First-principles data

With DFT-r2SCAN, we obtain for rhombohedral AsO6Y3 in R-3, no. 148 an electron effective mass m* of 2.95 mₑ.

Calculations on monoclinic Bi3CrS2Se6 in C2/m, no. 12 with r2SCAN+rVV10 yield a mean distance between the bismuth site and the 6 closest atoms of 2.860 angstrom.

Calculations on Cs2Rb2KCuSb2 in R-3m (+1% biaxial strain in the (10-10) plane) with DFT-r2SCAN yield a calculated min. direct gap of 1.262 eV.

Calculations on monoclinic N6ScTi5 in C2/m, no. 12 with DFT-r2SCAN yield a shortest bond length from N to its first coordination sphere of 2.105 angstrom and a longest N–X distance (X = first-shell neighbor) of 2.178 angstrom.

Calculations on LaHBrI in P-3m1 with HSE06+D3(BJ) yield a calculated min. direct gap of 4.198 eV and a hole eff. mass (directional harmonic avg.) of 5.918 mₑ.

With DFT-HSE06, we obtain for orthorhombic Ir5Zn3 in Cmmm, no. 65 a calculated energy gap of 0.00 eV.

With HSE06+D3, we obtain for POCl3 in Pmn21 a calculated min. direct gap of 6.497 eV.

Calculations on monoclinic PtS6Sn2 in C2/m, no. 12 (at a pressure of 6 GPa) with rVV10 yield an atomic volume of 20.2 A^3/atom.

Calculations on trigonal Al4In2P5Sb in P3m1, no. 156 with DFT-r2SCAN yield an atomic volume of 23.5 A^3/atom.

Calculations on ZnTe in P42/mnm with mTASK yield a lowest photon energy hν with α ≥ 10 μm⁻¹ of 3.522 eV, a reflectivity R(λ = 589 nm) of 19.57 %, a real refractive index (589 nm) of 2.587, a k (589 nm) of 0.000, a real refractive index (193 nm) of 2.428 and a k (193 nm) of 1.586. In the lab, ZnTe (cubic, point group -43m, F-43m) shows a refractive index of 3.01 (single crystal, at 616 nm).

Calculations on monoclinic Bi3S3ScTe3 in Pm, no. 6 with r2SCAN+rVV10 yield a formation energy per atom of -0.76 eV atom⁻¹.

With DFT-PBEsol, we obtain for orthorhombic Cs2SiZn in Cmcm, no. 63 a formation energy per atom of -0.02 eV atom⁻¹.

With DFT-PBEsol, we obtain for CsIF2 in P63/mmc a formation energy per atom of -1.99 eV atom⁻¹.

With DFT-r2SCAN, we obtain for tetragonal ordered Mo0.5W0.5O3 in P4mm, no. 99 (-2.4% axial strain along [110] at fixed cross-section) (remark: doubtful) an electron effective mass m* of 0.28 mₑ.

With DFT-HSE06, we obtain for hexagonal MgS2Zr in P6_3/mmc, no. 194 a calculated min. direct gap of 1.520 eV.

Calculations on monoclinic Ga3InN3Sb in Cm, no. 8 with DFT-r2SCAN yield a density of 6.336 g/cm³, a mean nearest-neighbour (NN) spacing of 2.066 angstrom, an a of 12.39 angstrom, a lattice constant b of 3.156 angstrom, a unit-cell parameter c of 8.861 angstrom and a β angle of the conventional unit cell of 132.5 degrees.

Calculations on SrBi2NbO6 in R3 with SevenNet-0 (machine-learned potential) (remark: doubtful: it relaxed to a cell whose proportions differ from the given one's by over 8%; without LO-TO splitting) yield a highest-frequency Γ mode without LO–TO splitting of 588 cm-1.

Calculations on rhombohedral CsI5In4 in R-3m, no. 166 with DFT-PBEsol yield an electron effective mass m* of 0.35 mₑ.

With PET-OMat-S (machine-learned potential), we obtain for Pb4SnSe2Te3 in Imm2 (+4.5% biaxial strain in the (010) plane) a total energy per atom referenced to zero strain of 23.98 meV/atom and an average in-plane stress (σ_xx + σ_yy)/2 (tensile > 0) of 2.157 GPa.

With HISS, we obtain for B2 CoGa in Pm-3m, no. 221 (uniaxial strain ∥ [001]: +3.6%) a DOS within ~0.2 eV of E_F of 0.331 states/eV per atom and an average Fermi velocity of 3.127 10⁵ m/s.

Calculations on orthorhombic Nb2ReS8W in Pmm2, no. 25 with DFT-PBEsol (remark: doubtful: it includes the strain energy of another functional's geometry) yield a formation energy per atom of -0.96 eV atom⁻¹.

With DFT-PBEsol, we obtain for tetragonal B2FeW2 in P4/mbm, no. 127 (uniaxial strain ∥ [001]: +1%) a total magnetic moment per atom of 0.33 Bohr magnetons per atom.

Calculations on tetragonal ordered ScAs0.5Sb0.5 in P4/mmm, no. 123 with DFT-r2SCAN yield a formation energy per atom of -1.30 eV atom⁻¹.

With DFT-PBEsol, we obtain for VCo4Ga3 in I4/mmm a DOS within ~0.2 eV of E_F of 0.500 states/eV per atom, a spin polarisation of the electronic states near the Fermi level of 58.21 %, a max. atomic spin moment m_s of 0.581 μ_B, a MCA energy (positive for easy-axis anisotropy) of 0.005 meV/atom, a K_MCA (> 0 for an easy axis) of 0.063 MJ/m³ and a m_L (most magnetic element) of 0.013 μ_B.

With HSE06+BSE, we obtain for triclinic C2H6N10O2 in P-1, no. 2 a ground-state direct-exciton binding energy of 1.700 eV, an E_opt (first bright exciton) of 3.409 eV and a BSE refractive index at 589 nm of 1.872.

With DFT-r2SCAN, we obtain for Cd2SSe in R-3m (+1.5% shear strain between [1-100] and [11-20]) a mean nearest-neighbour (NN) spacing of 2.759 angstrom, a shortest bond length from Se to its first coordination sphere of 2.812 angstrom and a longest Se–X distance (X = first-shell neighbor) of 2.832 angstrom.

Calculations on tetragonal SbTeU in P4/nmm, no. 129 with MACE-MPA-0 (machine-learned potential) yield a formation energy per atom of -0.56 eV atom⁻¹.

Calculations on tetragonal AgCaSe2 in P4/mmm, no. 123 with r2SCAN-L yield an atomic volume of 23.6 A^3/atom.

With DFT-PBEsol, we obtain for monoclinic ordered BaIrAl3.5Ga0.5 in P2/m, no. 10 a DOS within ~0.4 eV of E_F of 0.349 states/eV per atom, an isotropic shear modulus μ (Hill approximation) of 39.50 GPa, a Young's modulus E in the Hill approximation of 97.70 GPa, a Poisson's ratio (Hill) of 0.237, a longitudinal sound velocity v_l (polycrystalline) of 4.329 km s⁻¹ and an aggregate shear-wave velocity V_S of 2.542 km s⁻¹.

Calculations on triclinic ordered MgSn0.75Ge0.25As2 in P1, no. 1 (uniaxial strain ∥ [001]: +2%) with DFT-PBEsol yield an electron effective mass m* of 0.06 mₑ.

With DFT-PBEsol, we obtain for tetragonal CuHfTi2 in P4/mmm, no. 123 a lowest zone-center optical phonon frequency (negative if imaginary) of 110.1 cm-1.

Calculations on rhombohedral F6IrMg in R-3, no. 148 with SevenNet-0 (machine-learned potential) yield a bulk modulus K of 24 GPa.